Formula; Symmetry; System; experiment; Theory; Formation energy [eV per atom]
KIn3S4; R-3m, #166; -; -; r2SCAN+rVV10; -0.88
CeIr3; P63/mmc; -; -; PBE; -0.45
Rb2HgBeF6; Fm-3m, #225; -; -; PBE0; -2.51
Cs3Mo2Cl9; P-3m1; -; -; r2SCAN+U+rVV10; -1.79
Li5CuSe3; Imm2, #44; -; -; r2SCANh; -1.24
Mg3ZnS3Br2; P3m1; no spin; -; r2SCAN+rVV10; -1.45
CsRbS; P-62m, #189; -; -; r2SCAN+rVV10; -1.26
CuInSe2; P3m1, #156; -; CuInSe2 (I-42d): formation enthalpy -200 kJ/mol; r²SCAN; -0.45
Sr2Ru3O10; C2/m, #12; spin polarisation off; -; PBE; -1.49
Li10Tl2S7; R3m, #160; -; -; r2SCAN+rVV10; -1.24
BaAuTeF; P42/ncm; -; -; r2SCAN+rVV10; -2.13
NiMnO2(OH); Cmc2_1, #36; -; -; r2SCAN+U; -1.55